DFT results

Calculations on NiLaGeN [P4/nmm] with r2SCAN+rVV10 yield a DOS within ~0.2 eV of E$_{F}$ of 0.480 states/eV per atom.

With r2SCAN, we obtain for Ti substituting for Co in Heusler MnCo2Si [Fm-3m] (1 in 16) a substitution energy E$_{sub}$ of 1.04 eV.

Calculations on SnIr$_{2}$U$_{2}$ [P4/mbm] with HSE06 yield a total magnetic moment per atom of 0.86 μB/atom.

With LDA, we obtain for the Se$_{P}$ defect in Au$_{2}$SrP [I$\bar{4}$m2] (substituted fraction x = 1/9) a DOS within ~0.4 eV of E$_{F}$ of 0.341 states/eV per atom.

Calculations on the Sn$_{Bi}$ defect in Sr$_{2}$ZnAsBi [Cmc2$_{1}$] (substituted fraction x = 1/6) with HSE06 yield a calculated maximum bandgap in the neighbourhood of the Fermi energy of 0.227 eV and a calculated occupied-unoccupied gap of 0.000 eV.

Calculations on the (001) surface of SnZn$_{5}$Ca$_{6}$ [Immm] (7.7 Å slab) with r2SCAN yield a workfunction of 3.16 eV.

With HSE06, we obtain for the neutral V$_{Zr}$ defect in Ir$_{3}$MoZr$_{4}$ [I4/mmm] (32 atoms/cell) a DOS within ~0.4 eV of E$_{F}$ of 0.316 states/eV per atom.

With PBEsol, we obtain for the (001) surface of USb (uranium monoantimonide) [Fm$\bar{3}$m] (18.3 Å slab) a mean nearest-neighbour distance of 3.030 Å, a slab thickness between the outermost nuclei of 15.81 Å and a minimum atomic pair distance r$_{min}$ of 2.967 Å.

Calculations on the (100) surface of RhYPO [P4/nmm] (7.8 Å slab) with LDA yield a workfunction of 4.31 eV.

With LDA, we obtain for the (100) surface of CoYSi [P4/nmm] (3.9 Å slab) a workfunction of 3.59 eV.

With HISS, we obtain for the (001) surface of HfB (hafnium monoboride) [Cmcm] (6.4 Å slab) (remark: doubtful: it includes the strain energy of another functional's geometry) a specific surface energy of 2.98 J m⁻².

Calculations on Ga$_{3}$Mn [P4$_{2}$/mnm] with MACE-MPA-0 (machine-learned potential) yield an average volume per atom of 16.7 Å³ per atom.